First-principles data

Within PBEsol, the KCdSbCl6 (11-20) surface (P312) (6.8 Å thick film) is found to have a theoretical VBM–CBM gap of 3.68 eV.
ZrW2MoSe7S (Pm) was studied in rev-vdW-DF2, where its atomic volume equals 21.2 Å³ per atom.
A neutral V_Ba center (7-fold site) in Ba4BiI5 (Immm) (30-atom supercell) was studied in r2SCAN+D3(BJ)-ATM, where its total spin magnetic moment of the cell equals 2 μB and its largest on-site spin moment equals 0.614 μB.
Within r2SCAN+SOC, BaMg6Ga4 (P-6m2) is found to have a N(E) within ~0.4 eV of EF of 0.297 states/eV per atom.
A neutral Te_i center in Cd3ZnSe2Te2 (Pmm2) (32-atom cell, μi = μi(pure element)) was studied in MACE-MPA-0 (machine-learned potential), where its energy of formation equals 1.52 eV.
A Nb_Mo center in Mo3Al2C (P4132) (1 of 12 replaced) was studied in HISS (remark: doubtful: the cells may differ in a second way, such as a distortion that only some of them made, so their differences needn't come from the stated change), where its N(E) within ~0.4 eV of EF equals 0.395 states/eV per atom.
A neutral V_Au center (site 3 of 5) in Au12Ag3Ga (P4/mmm) (32-atom cell, μi = μi(pure element)) was studied in PET-MAD-S 1.6 (machine-learned potential), where its energy of formation equals 0.66 eV.
Within r2SCAN+SOC, a neutral V_Sb center (5-fold site) in Sr2MgPd4Sb3 (P-4m2) (30-atom supercell) is found to have a N(E) within ~0.4 eV of EF of 0.399 states/eV per atom.
Within r2SCAN+SOC, the CuInS2 (1 0 0) surface (Pnma) (12.8 Å thick film) (remark: doubtful: it includes the strain energy of another functional's geometry) is found to have an E_surf of 0.38 J m⁻².
Within PBEsol, Sc4TaNb3O16 (C2) (remark: doubtful) is found to have a reciprocal of the direction-averaged inverse hole effective mass of 2.489 m_0.
Pt8GaCu7 (P2/m) (two solute atoms far from each other) was studied in PET-OMAD-S (machine-learned potential) (remark: doubtful: the cell, or its vacuum, may be too small for this result), where its pair association energy (negative favors association) equals 0.049 eV.
A (100) thin film of WPt2Ni (film thickness ca. 10 Å, Miller indices {110} in the underlying tetragonal lattice, Pd substitution at the outermost Ni positions) was studied in HSE06, where its electron work function equals 5.37 eV.